wurtzite AlN (P6_3mc), aluminum on the nitrogen site, charge +1, spin 3/2, about C3v symmetry, nucleus: Al with 4 N at 1.87 to 1.90 Å, 4.91 Å from the atom with the most spin, mean of 6 alike by r2SCAN on HSE06 geometries (remark: the isotropic part lacks core polarization) -> ²⁷Al isotropic hyperfine coupling constant 4.61 MHz, b(²⁷Al) = (A∥ − A_iso)/2 0.58 MHz